r2SCAN+rVV10 gives the (101) surface of LaCuSb2 in P4/nmm a surface energy of 0.9 J/m2.

r2SCAN+rVV10 gives the (10-10) facet of CuAlS<sub>2</sub> in P3m1, #156 (remark: may be polar) a surface energy of 0.7 J/m2.

DFT (r2SCAN) gives the (010) facet of FeRuPtGe in Pmn2<sub>1</sub>, #31 a surface energy of 1.2 J/m2.

r2SCAN+rVV10 predicts that the (100) facet of double perovskite Cs<sub>2</sub>NaScBr<sub>6</sub> has a surface energy of 0.3 J/m2.